DFT results

| Formula | Space group | Theory | Remark | Result |
|---|---|---|---|---|
| monoclinic Ag2 Li1 O6 Sc3 | C2/m, #12 | r2SCAN | - | calculated minimum direct energy gap 3.066 eV |
| Zn6S2TeSe3 | P1 | OFR2 | doubtful: it includes the strain energy of another functional's geometry | mixing energy relative to Zn₃SSe₂ and Zn₃STe₂ in the Cc structure 8.464 meV atom⁻¹ |